Computed values

hydroxylated α-cristobalite SiO₂(101) (single silanols, 4.9 OH/nm²), band of the Si-O stretch of OH bonded to Si (mixed with the bend of OH bonded to Si; motion of the slab's own bonds; the higher in wavenumber of 2 such; 2 modes per cell) at the reacting site after the step O-H* + Hf(MeCp)2Me(OMe) → O-Hf(MeCp)2Me* + MeOH, slab model with a cell area of 1.6 nm² by r2SCAN+rVV10 (remark: not checked against measurements; the product may have lower forms) => infrared intensity (per cell, field normal to the surface) 12 km/mol
a-In-Ga-O (cation ratio In:Ga = 1:5), O atom (bonded to 1 In and 2 Ga; 2.64 Å from the defect) at interstitial H (charge -1; as H on metal; nearest metals In at 1.7 Å, Ga at 2.3 Å, Ga at 2.7 Å, Ga at 2.9 Å and Ga at 3.0 Å) by r²SCAN (remark: such values missed their lab check; a learned potential made the glass; usually not the lowest form at this charge; includes a lasting rearrangement of the glass) => quadrupole coupling C_Q of ¹⁷O 6.05 MHz, field-gradient asymmetry η 0.50
cubic SrTiO₃ (Pm-3m) containing 6.2×10²⁰ cm⁻³ substitutional Hf on Ti sites (3.7% site fraction), neutral dopants in a periodic supercell, undoped r2SCAN lattice parameters by r²SCAN (remark: not checked against measurements; forms that distort the whole host were lower) => mean linear lattice strain if the cell were freed 0.192 %, linear lattice strain per dopant density 3.09 Å³, theoretical change in the band gap from the dopants' lattice strain alone -0.013 eV
Ta₄N₅ (I4/m, no. 87), Rh replacing Ta by r²SCAN (remark: not checked against measurements) => solution energy (against bulk Rh and bulk Ta) 4.31 eV
vacant O site near the interface of orthorhombic-phase HfO₂(100) on amorphous SiO₂, 0.3 Å into the orthorhombic HfO2 from interface 2, total charge +1, reaction: H in the O vacancy → the vacancy + H on a nearby anion by HISS (remark: one path at one site in one model; not checked against measurements) => forward barrier 2.44 eV, reverse barrier 1.30 eV, reaction energy (final less initial state) 1.14 eV
outward C transport at the C49-TiSi₂(021) surface terminated by Si, axes a < c < b, 1.2 C atoms/nm², from its most stable site up to 2.37 Å deep to that on the surface by r2SCAN+rVV10 + harmonic transition-state theory on rescaled rev-vdW-DF2 geometries and vibrations (remark: not checked against measurements; the real surface would probably be partly covered by its own adatoms) => log10 of the rate constant in s⁻¹ (200 °C) 5.5, log10 of the rate constant in s⁻¹ (300 °C) 6.8, log10 of the rate constant in s⁻¹ (400 °C) 7.8
aqueous conversion of [Ce(C2H4O7P2)(H2O)4]⁻ (roughly pentagonal bipyramidal, doublet, ligand bound by 3 phosphoryl O, protonated at alcohol O) to [Ce(C2H5O7P2)(OH)(H2O)4]⁻ (capped octahedral, doublet, ligand bound by 2 phosphoryl O, protonated at alcohol O and phosphoryl O), balanced by liquid water; ligand, in any protonation state: 1-hydroxyethane-1,1-diphosphonate by LC-ωPBE-D3(BJ)/SMD//B3LYP-D4 with no outer waters (remark: not checked against measurements) => standard Gibbs energy change at 25 °C 31.0 kJ/mol
W in fcc Rh (at the Σ7 (321)[-111] STGB), solute coverage 1.23 atoms/nm² by RPBE (remark: the same calculation in r2SCAN missed its lab check; the solute's site lies off the boundary plane) => segregation energy from its most stable site in bulk Rh (negative if bound) (most stable site) -0.02 eV
initially bare monoclinic WO3(001), after replacing 5.5 O per nm² by 2 F each, removal of one surface atom as WO2F2(g), 1.08 nm² cell by RPBE//r2SCAN+rVV10 (remark: not checked against measurements; a rebuilt layer, which a real surface needn't reach; an upper bound) => removal energy (at the easiest site found, with any ligands taken from the surface) -0.08 eV
Mo-doped Zn₂SnO₄ (P₄₁₂₂), 12.5% Mo_Sn, 1.5×10²¹ cm⁻³, neutral dopants on a regular lattice, r2SCAN cell of the dopant-free crystal, SOC off by TASK on r2SCAN geometries (remark: not checked against measurements) => share of the conduction band edge on Mo 3.1 %, spin splitting of the conduction band edge (minority minus majority) 0.015 eV
Co (Fm-3m), free-standing 3 nm thick (111) film, 15 atomic layers by r2SCAN on rescaled PBEsol geometries => density of states at the Fermi level 0.659 states/(eV atom)
ferroelectric orthorhombic (Pca2_1) ZrO₂ with 1.56% uncompensated oxygen vacancies (per O site), (111) film, +2% biaxial, Zr₃₂O₆₃ cell, coherent reversal (tetragonal pathway) by LDA (remark: the same calculation in r2SCAN+rVV10 missed its lab check; real films switch at far lower fields) => intrinsic coercive field from the path's steepest slope (forward) 8.5 MV/cm, intrinsic coercive field from the path's steepest slope (backward) 8.3 MV/cm
GaN (P6₃mc, no. 186), Ga primary knock-on atom (PKA), wz, primary knock-on atom with 4 N neighbours, 192 atoms, T = 0 K, launched along [-0.7 1 -0.3 0.12], 50° off a bond, passing 0.8 Å from the Ga atom 3.1 Å downrange by r2SCAN molecular dynamics (remark: not checked against measurements; from the kinematics of one head-on collision with a free atom) => minimum Xe ion energy to give the threshold recoil (for any lasting damage) 37.7 eV, minimum electron energy to give the threshold recoil (for any lasting damage) 660 keV
non-crystalline In–Ga–Zn oxide with [In]:[Ga]:[Zn] = 2:3:1, Ga atom (bonded to 4 O at 1.84 to 1.92 Å), undefected host, quenched structure no. 5 by LAK on r2SCAN geometries (remark: such values missed their lab check; a learned potential made the glass) => quadrupole coupling C_Q of ⁷¹Ga -11.7 MHz
c-In₂O₃, pair made of Ga replacing In and a vacant In site, 6-fold O-coordinated In site (mean distance 2.19 Å) and 6-fold O-coordinated In site (mean distance 2.19 Å), total magnetic moment 2 μB for q = +1 and 1 μB for q = 0 by DD-r2SCAN (remark: the same atoms are lower as another defect; the host also self-traps holes; such barriers missed their lab check, and real ones can be far lower) => Marcus capture barrier (hole capture at charge 0) 0.02 eV
MoSi2 (I4/mmm), interstitial Cl, most stable site, Cl taken from HCl with release of H2 by r2SCAN+rVV10 on rescaled r2SCAN geometries (remark: not checked against measurements) => solution energy (without zero-point energy) 9.09 eV, solution energy (with zero-point energy from r2SCAN) 9.11 eV
MgO (Fm-3m), S on O's site, charge +3, spin 1/2, about C1 symmetry, nucleus: O with 6 Mg at 2.08 to 2.17 Å, 3.35 Å from the atom with the most spin by DD-PBE0 on HSE06 geometries (remark: this charge is never the stable one; the sign means little, as η is near 1) => quadrupole coupling eQVzz/h of ¹⁷O 0.84 MHz
a-In-Zn-O (cation ratio In:Zn = 1:1), O atom (bonded to 1 In and 3 Zn; 2.79 Å from the defect) at an O vacancy (charge +2; the missing O was bonded to 2 In and 2 Zn; nearest metals Zn at 2.1 Å, Zn at 2.2 Å, In at 2.3 Å, In at 2.8 Å and In at 3.3 Å) by r²SCAN (remark: not checked against measurements; a learned potential made the glass; without the cell's charged background, about 0.2 eV higher per unit of positive charge; with the core hole its sign may differ) => initial-state O 1s binding-energy shift (relative to its element's mean in the defect-free film) 0.57 eV, initial-state O 1s binding-energy shift (relative to the same atom without the defect) 0.44 eV
a-Ga-Zn-O (cation ratio Ga:Zn = 2:1), Ga atom (bonded to 4 O; 3.51 Å from the defect) at an O vacancy (charge 0; the missing O was bonded to 2 Ga and 1 Zn; nearest metals Zn at 1.3 Å, Ga at 1.6 Å, Ga at 2.8 Å, Ga at 3.2 Å and Ga at 3.5 Å) by HSE06 on r2SCAN geometries (remark: such values missed their lab check; a learned potential made the glass; includes a lasting rearrangement of the glass) => quadrupole coupling C_Q of ⁷¹Ga 29.8 MHz
interstitial hydrogen near the Al₂O₃/Si(001) heterointerface, 0.2 Å into the amorphous Al2O3 from interface 1, the upper (001) face of Si against Al2O3, bonded to 1 O at charge +1, bonded to 1 Si at charge -1 by HSE06 (remark: one site in one model; its rebonding leaves an atom further out short of a bond; this method missed its lab check) => isotropic Si-29 hyperfine coupling of the atom with the most spin (charge state 0) -388.6 MHz
InAlP2 (P-4m2) with C on 12.5% of the Al sites (1.4×10²¹ cm⁻³), ordered alloy, periodic array of neutral dopants, at the undoped r2SCAN lattice, site symmetry m, no spin-orbit coupling by TASK on r2SCAN geometries (remark: not checked against measurements; another form is close in energy, and other methods may prefer it; the valence band edge is ill-defined) => theoretical mean energy of the lowest majority-spin impurity band in the gap (above the valence band edge) 0.63 eV, theoretical bottom of the lowest majority-spin impurity band in the gap (above the valence band edge) 0.49 eV, theoretical top of the lowest majority-spin impurity band in the gap (above the valence band edge) 0.74 eV, filling of the lowest majority-spin impurity band in the gap 100 %, share on C of the lowest majority-spin impurity band in the gap 30 %, share on C's neighbors of the lowest majority-spin impurity band in the gap 28 %
the reaction CH3CH* → CH3* + CH* on Sc/Si-terminated ScSi(010) (axes c < a < b) by harmonic transition-state theory on r2SCAN+rVV10//rev-vdW-DF2 (remark: the same calculation in rev-vdW-DF2 missed its lab check on barriers) => log10 of the forward rate constant in s⁻¹ (200 °C) 3.3, log10 of the forward rate constant in s⁻¹ (300 °C) 5.0, log10 of the forward rate constant in s⁻¹ (400 °C) 6.2, log10 of the backward rate constant in s⁻¹ (300 °C, per site at unit coverages) -0.9
Pd₂Si (P-62m, no. 189), Ag diffusion via vacancies, Pd-site substitutional–vacancy pair, vacancy also on the Pd site by r²SCAN => Bader charge of Ag (in the lowest state) 0.12 e, magnetic moment of Ag (in the lowest state) 0 μB, relaxation volume (in the lowest state) -3.6 Å³, shortest Ag-Si distance (in the lowest state) 2.68 Å, shortest Ag-Pd distance (in the lowest state) 2.78 Å
adsorbed Si₂H₆ on a bare β-Si₃N₄ (0001) surface, undissociated, 0.67 molecules/nm² by ωB97M-V//r2SCAN+rVV10 (remark: not checked against measurements; the surface is metastable, as it has a lower form; at best metastable, as a reacted form is lower in r2SCAN+rVV10) => adsorption energy (negative if bound) -1.21 eV